* SrLa2Ru (R3m), 99Ru Mössbauer resonance: r²SCAN δIS (Ru, rel. to Ru metal) 0.34 mm/s, e²qQ for Ru -0.28 mm/s, electric field gradient Vzz at Ru -3.64 ×10²¹ V/m², asymmetry parameter of the electric field gradient at Ru 0.00
* La6Mg2CoRu (Fm-3m), 99Ru Mössbauer resonance: r²SCAN δIS (Ru, rel. to Ru metal) 0.14 mm/s, e²qQ for Ru 0.00 mm/s